DFT results

NbCo4Ga3 in R-3m, no. 166 / DFT (r2SCAN) / EFG V_zz (Nb) 0.33 ×10²¹ V/m² / η_Q(Nb) 0.00 / magnitude of the Nb quadrupole coupling constant 2.58 MHz / frequency of the uppermost Nb NQR line 0.430 MHz
SrNiZn11 in C2/m, no. 12 / DFT (r2SCAN) / absorptive part of the interband relative permittivity at 0.5 eV 139 / absorptive part of the interband relative permittivity at 0.75 eV 70 / absorptive part of the interband relative permittivity at 1 eV 42 / absorptive part of the interband relative permittivity at 1.25 eV 32 / absorptive part of the interband relative permittivity at 1.5 eV 25 / absorptive part of the interband relative permittivity at 2 eV 26
FeAlO3 in Pnma, no. 62 / r2SCAN+U / magnetic moment per atom 0.00 μB per atom [expt.: FeAlO3 (orthorhombic, Pna21): saturation moment per atom = 0.08 μB (powder, approximate, spontaneous magnetization per Fe)]
Cs2TaNiS4 in Fddd, no. 70 / r2SCAN+rVV10 / electron effective mass m_e* along the a direction 28 mₑ / c-axis electron effective mass 38 mₑ / electron effective mass along the b axis 39 mₑ
Ti3Ru4Ga in Pmmm, no. 47 / DFT (r2SCAN) / shear modulus 109 GPa / E-modulus 282 GPa / Poisson's ratio ν 0.30 / mass per unit volume 9.06 g/cc / B 231 GPa / universal anisotropy index (5G_V/G_R + K_V/K_R − 6) 0.18
Zr2Ru5InSi2 in P4/mbm, no. 127 / DFT (r2SCAN) / absorptive part of the interband relative permittivity at 0.5 eV 25 / absorptive part of the interband relative permittivity at 0.75 eV 12 / absorptive part of the interband relative permittivity at 1 eV 10 / absorptive part of the interband relative permittivity at 1.25 eV 15 / absorptive part of the interband relative permittivity at 1.5 eV 22 / absorptive part of the interband relative permittivity at 2 eV 23
BaLaZn2 in P4/mmm, no. 123 / DFT (r2SCAN) / mean Bader effective charge Q_B of Ba 1.05 e / mean Bader effective charge Q_B of La 1.14 e / mean Bader effective charge Q_B of Zn -1.10 e
NpOBr in R-3m, no. 166 / r2SCAN+rVV10 / magnetic moment per atom 0.00 μB per atom